Calculated properties

GGA-PBE gives Rb7VPAs3 in Pmn21 an enthalpy of formation of -0.35 eV per atom.